When CoIn$_{5}$ (space group I4/mcm, no. 140) is calculated with r²SCAN, the mean atoms-in-molecules (AIM) charge on Co is -0.37 e and the mean atoms-in-molecules (AIM) charge on In is 0.07 e. When Rb3Ag2Br7 (space group I4/mmm) is calculated with r²SCAN+rVV10, the mean atoms-in-molecules (AIM) charge on Rb is 0.87 e, the mean atoms-in-molecules (AIM) charge on Ag is 0.65 e and the mean atoms-in-molecules (AIM) charge on Br is -0.56 e. When YScAu2Sn2 (space group Pm) is calculated with r²SCAN, the mean atoms-in-molecules (AIM) charge on Y is 1.75 e, the mean atoms-in-molecules (AIM) charge on Sc is 1.65 e, the mean atoms-in-molecules (AIM) charge on Au is -1.60 e and the mean atoms-in-molecules (AIM) charge on Sn is -0.10 e. When SrNi$_{6}$As$_{2}$ (space group P4/mmm, no. 123) is calculated with r²SCAN, the mean atoms-in-molecules (AIM) charge on Sr is 1.44 e, the mean atoms-in-molecules (AIM) charge on Ni is 0.00 e and the mean atoms-in-molecules (AIM) charge on As is -0.71 e. We ran r²SCAN+rVV10 on Sb3TeCl7 (space group Cm) and found that its mean atoms-in-molecules (AIM) charge on Sb is 1.43 e, its mean atoms-in-molecules (AIM) charge on Te is -0.26 e and its mean atoms-in-molecules (AIM) charge on Cl is -0.57 e. We ran r²SCAN on CaCu$_{2}$(P$_{2}$O$_{7}$)$_{2}$ (space group P-1, no. 2) and found that its mean atoms-in-molecules (AIM) charge on Ca is 1.70 e, its mean atoms-in-molecules (AIM) charge on Cu is 1.42 e, its mean atoms-in-molecules (AIM) charge on P is 3.87 e and its mean atoms-in-molecules (AIM) charge on O is -1.43 e. We ran r²SCAN on Zr$_{6}$SnBi (space group Pm-3, no. 200) and found that its mean atoms-in-molecules (AIM) charge on Zr is 0.54 e, its mean atoms-in-molecules (AIM) charge on Sn is -1.69 e and its mean atoms-in-molecules (AIM) charge on Bi is -1.55 e. When Zr$_{2}$PtN (space group Cmcm, no. 63) is calculated with r²SCAN, the mean atoms-in-molecules (AIM) charge on Zr is 1.71 e, the mean atoms-in-molecules (AIM) charge on Pt is -1.46 e and the mean atoms-in-molecules (AIM) charge on N is -1.96 e.